Computed values

| Compound | Space group | Functional | Result |
|---|---|---|---|
| LiLa2AsO6 | C2/m, monoclinic | r2SCAN meta-GGA | formation energy -2.85 eV/atom |
| KP2HS6 | C2/c, monoclinic | r2SCAN+rVV10 | energy above hull 52 meV/atom; cohesive energy 3.33 eV/atom; density 1.97 g/cm³ |
| SrZnSn2 intermetallic | P2_1/m, monoclinic | r2SCAN meta-GGA | plasma frequency 4.49 eV; rms Fermi velocity 9.49 ×10⁵ m/s; resistivity times mean free path 25.1 ×10⁻¹⁶ Ω m²; lowest plasma frequency 2.54 eV; highest plasma frequency 5.46 eV; resistivity times mean free path along best axis 18.9 ×10⁻¹⁶ Ω m² |
| IrSn4 intermetallic | Ccce, orthorhombic | r2SCAN meta-GGA | elastic constant (C11) 137 GPa; elastic constant (C12) 67.9 GPa; elastic constant (C13) 52.5 GPa; elastic constant (C22) 116 GPa; elastic constant (C23) 60.9 GPa; elastic constant (C33) 135 GPa |
| CoAu2(CN)8·8H2O | P-1 | r2SCAN+rVV10 | site moments (Co) 2.60 μB |
| YMnAu4 | P4/mmm | r2SCAN meta-GGA | sizes of spin moments (with spin-orbit coupling, Mn) 4.26 μB |
| Ta2Co3Ni3 intermetallic | Pmmm, orthorhombic | r2SCAN meta-GGA | unscreened plasma energy of free electrons 2.92 eV; least unscreened plasma energy over polarisations 2.74 eV; lowest plasmon 17.01 eV; sunlight absorbed by an opaque piece 39 %; daylight through a 10 nm film 9 %; width of hyperbolic range 0.00 eV |
| MnPdRhO6 (manganese palladium rhodium oxide) | P-31c, trigonal | HSE06 hybrid DFT | theoretical band gap 0.92 eV |
| Ca2Ag4In5 intermetallic | Immm, orthorhombic | r2SCAN meta-GGA | permittivity at 633 nm (ε1) -8.2; permittivity at 633 nm (ε2) 20 |
| Y2NiSn intermetallic | P2_1/m, monoclinic | r2SCAN meta-GGA | states at the Fermi level per eV per atom of its element (Y 4d) 0.40; states at the Fermi level per eV per atom of its element (Ni 3d) 0.22; states at the Fermi level per eV per atom of its element (Sn 5s) 0.010; states at the Fermi level per eV per atom of its element (Sn 5p) 0.25 |
| Hf2Ru3Ir3 | Pmmm | r2SCAN meta-GGA | wavelength (dip in reflectance) 430 nm; reflectance (dip in reflectance) 45 % |
| La3Se2S | P-3m1, trigonal | r2SCAN+rVV10 | formation energy -2.34 eV/atom |
| LaAsO4 | I4_1/amd, tetragonal | r2SCAN meta-GGA | electron effective mass 0.63 m_e |
| Hf2FePdSb2 (hafnium iron palladium antimonide) | I-42d, tetragonal | r2SCAN meta-GGA | field gradient Vzz (Hf) -6.71 ×10²¹ V/m²; field gradient's asymmetry (Hf) 0.84; quadrupole coupling size (Hf) 547 MHz; highest NQR line (Hf) 108 MHz; field gradient Vzz (Fe) 0.40 ×10²¹ V/m²; field gradient's asymmetry (Fe) 0.00 |
| Hf4C2SbTe | P-6m2, hexagonal | r2SCAN meta-GGA | mean Bader charge (Hf) 1.72 e; mean Bader charge (C) -2.28 e; mean Bader charge (Sb) -1.15 e; mean Bader charge (Te) -1.17 e |
| Sc2Pd8Si (scandium palladium silicide) | Immm, orthorhombic | r2SCAN meta-GGA | permittivity at 633 nm (ε1) 6.1; permittivity at 633 nm (ε2) 21 |